Computed values

1. Pt₂Mg [Pnma]: r2SCAN meta-GGA L* (CIELAB colour) 84, a* coordinate in CIELAB color space 0.00, CIELAB yellow-blue coordinate b* 5, C*ab 5
2. Zn₂AgPd₆ [Fmmm]: r2SCAN meta-GGA L* (CIELAB colour) 81, a* coordinate in CIELAB color space 0.00, CIELAB yellow-blue coordinate b* 6, C*ab 6